Simulation summary

Mg3SeS2 (space group Cc) by r2SCAN meta-GGA → band gap pressure coefficient 89.2 meV/GPa, calculated slope of E_g versus the natural logarithm of volume -5.02 eV, calculated dE_g^dir/d ln V -5.02 eV, bulk modulus 56.3 GPa
Ca2MgFe(CO3)4 (space group P-1) by r2SCAN+U → band gap pressure coefficient -19.7 meV/GPa, calculated slope of E_g versus the natural logarithm of volume 1.88 eV, normalized volume derivative of the magnetic moment, (V/M)(dM/dV) -0.01, bulk modulus 95.5 GPa
C14H12InN5O8 (space group Aea2, no. 41) by r2SCAN+rVV10 → band gap pressure coefficient -14.1 meV/GPa, calculated slope of E_g versus the natural logarithm of volume 0.24 eV, calculated dE_g^dir/d ln V 0.00 eV, bulk modulus 17.1 GPa
β-trimagnesium diarsenide by r2SCAN meta-GGA → band gap pressure coefficient -17.3 meV/GPa, calculated slope of E_g versus the natural logarithm of volume 1.01 eV, calculated dE_g^dir/d ln V -4.88 eV, bulk modulus 58.2 GPa
Sn2Be2As3P (space group C2, no. 5) by r2SCAN meta-GGA → band gap pressure coefficient -19.8 meV/GPa, calculated slope of E_g versus the natural logarithm of volume 1.40 eV, calculated dE_g^dir/d ln V 1.78 eV, bulk modulus 70.6 GPa
La2GeTaN5 (space group Cmc21) by r2SCAN meta-GGA → band gap pressure coefficient -10.8 meV/GPa, calculated slope of E_g versus the natural logarithm of volume 1.65 eV, calculated dE_g^dir/d ln V 0.71 eV, bulk modulus 153 GPa
BaZn3In2O7 (space group P63mc) by r2SCAN meta-GGA → band gap pressure coefficient 27.2 meV/GPa, calculated slope of E_g versus the natural logarithm of volume -3.40 eV, calculated dE_g^dir/d ln V -3.40 eV, bulk modulus 125 GPa
Mg3Mn5O4(BO3)4 (space group P1) by r2SCAN+U → band gap pressure coefficient -9.2 meV/GPa, calculated slope of E_g versus the natural logarithm of volume 1.17 eV, calculated dE_g^dir/d ln V 1.17 eV, normalized volume derivative of the magnetic moment, (V/M)(dM/dV) 0.16, bulk modulus 127 GPa
Mg6Ge2Si (space group Immm, no. 71) by r2SCAN meta-GGA → band gap pressure coefficient -15.8 meV/GPa, calculated slope of E_g versus the natural logarithm of volume 0.90 eV, calculated dE_g^dir/d ln V 0.84 eV, bulk modulus 56.6 GPa
Li3FeO4 (space group P2/c) by r2SCAN+U → band gap pressure coefficient 12.6 meV/GPa, calculated slope of E_g versus the natural logarithm of volume -1.29 eV, calculated dE_g^dir/d ln V -1.39 eV, normalized volume derivative of the magnetic moment, (V/M)(dM/dV) 0.35, bulk modulus 103 GPa
beta-ReCl4 (space group P2/c) by r2SCAN+rVV10 → band gap pressure coefficient -60.6 meV/GPa, calculated slope of E_g versus the natural logarithm of volume 0.94 eV, calculated dE_g^dir/d ln V 0.59 eV, normalized volume derivative of the magnetic moment, (V/M)(dM/dV) 0.21, bulk modulus 15.5 GPa
GeOF2 (space group Pnna, no. 52) by r2SCAN+rVV10 → band gap pressure coefficient -204 meV/GPa, calculated slope of E_g versus the natural logarithm of volume 1.82 eV, calculated dE_g^dir/d ln V 1.82 eV, bulk modulus 8.9 GPa